DFT results

HSE06 run on RbNaCu4Cl4I2 (Pm) finished: computed band-gap energy = 3.4 eV